First-principles data

| Formula | System | Theory | Remark | Result |
|---|---|---|---|---|
| EtSH adsorbed on bare monoclinic HfO2(-111) | 0.76 intact molecules per nm² | r2SCAN+rVV10 | not checked against measurements; at best metastable, as a reacted form is lower in r2SCAN+rVV10 | adsorption energy, negative when adsorption is favourable -1.18 eV |
| TiCl4 adsorbed on W(110), with half a layer of O in threefold hollows (2×1) | coverage 0.88 per nm², intact | rev-vdW-DF2 | not checked against measurements; partly dissociated, with a bond stretched by over 18%; at best metastable, as a reacted form is lower in r2SCAN+rVV10 | adsorption energy, negative when adsorption is favourable -1.33 eV |
| Zr(NEtMe)4 adsorbed on bare α-quartz SiO2(0001), closed by siloxane bridges | coverage 0.70 per nm², intact | RPBE-D3//r2SCAN+rVV10 | not checked against measurements | adsorption energy, negative when adsorption is favourable -0.84 eV |
| AlCl on Al/Ni-terminated NiAl(110) with 10.7 preadsorbed O atoms/nm² | lateral cell area: 0.94 nm² | rev-vdW-DF2 | this method missed its lab check on clean surfaces | surface binding energy of the adsorbate, E_b (negative if bound) -4.01 eV; ΔΔE_ads vs. clean surface (positive = weaker binding) -1.68 eV |